Simulation summary

compound & space group & case & functional & remark & result \\
\hline
Zr$_{2}$NiP(10$\bar{1}$) & P2$_{1}$/m, no. 11 & 2 Zr termination above NiP & r2SCAN meta-GGA & - & outer atoms move out from slab middle (Zr) -0.13 Å \\
BaSrAuGe$_{2}$Si(010) & Fmmm, no. 69 & a half-occupied layer of BaSr termination above AuGe$_{2}$Si & r2SCAN meta-GGA & - & surface energy 0.98 J/m2 \\
Sr3AlAs3 & Cmce & Co on Al's site & r2SCAN+rVV10 with HSE06 band edges & - & zero phonon line (electron capture at charge 0) 0.87 eV; relaxation energy (electron capture at charge 0) 0.25 eV; mean phonon energy (electron capture at charge 0) 22 meV; lower bound on the Huang Rhys factor (electron capture at charge 0) 11.7; classical barrier to nonradiative capture (electron capture at charge 0) 0.38 eV; emission peak if radiative (electron capture at charge 0) 0.61 eV \\
Sr6IrPd & C2/m & - & r2SCAN+rVV10 & - & nearest neighbours (Sr–Ir) 2.92 Å; nearest neighbours (Sr–Pd) 3.02 Å \\
Ca$_{2}$BiPtO$_{6}$ & P2$_{1}$/c, no. 14 & - & r2SCAN meta-GGA & - & magnetic moment 0.10 μB/atom \\
La$_{2}$W$_{2}$O$_{9}$ & P$\bar{1}$, no. 2 & oxygen vacancy, site 2i at 0.18 0.53 0.9 & DD-RSH-CAM & further charges may be stable & transition level above valence band (+2/+1) 4.30 eV; transition level below conduction band (+2/+1) 1.29 eV; transition level above valence band (+1/0) 5.24 eV; transition level below conduction band (+1/0) 0.35 eV \\
Hg2P2O7·2H2O & P-1 & S on O's site, site 2i at 0.16 0.76 0.02, in equilibrium with the phases into which the crystal would decompose & r2SCAN with HSE06 band edges & further charges may be stable & formation energy with Fermi level in mid gap 5.01 eV \\
ordered In$_{0.5}$Al$_{0.5}$N & Pna2$_{1}$, no. 33 & aluminum vacancy & r2SCAN with HSE06 band edges & further charges may be stable & zero phonon line (hole capture at charge +1) 1.63 eV; relaxation energy (hole capture at charge +1) 0.68 eV; mean phonon energy (hole capture at charge +1) 56 meV; lower bound on the Huang Rhys factor (hole capture at charge +1) 12.1; classical barrier to nonradiative capture (hole capture at charge +1) 0.34 eV; emission peak if radiative (hole capture at charge +1) 0.95 eV \\